Simulation summary

crystal & space group & system & method & result \\
\hline
trigonal ordered Mg$_{0.5}$Zn$_{0.5}$Se & P3m1, trigonal & +1.6% equibiaxial strain in (0001) & PBEsol+D3(BJ) & volume per atom 25 Å³/atom \\
LiPdIn2 & Fm-3m & - & DFT (PBEsol) & theoretical E$_g$ 0.0 eV \\